| Compound | Symmetry | experimental value | Functional | Result |
|---|---|---|---|---|
| cubic Li3Bi | - | formation enthalpy -232.3 kJ/mol | DFT-r2SCAN | formation energy from the elements -0.65 eV atom⁻¹ |
| tetragonal TiTaC2 | No. 123 | - | DFT-PBEsol | electrical resistivity at 300 K 13.6 micro-ohm cm |